We ran rev-vdW-DF2//r2SCAN+rVV10 on HNMe2 adsorbed on bare amorphous HfO2 (molecularly adsorbed at 0.84 per nm²) (remark: not checked against measurements; one small patch, and a learned potential made the glass) and found that its ΔE_ads (negative means binding) is -1.84 eV.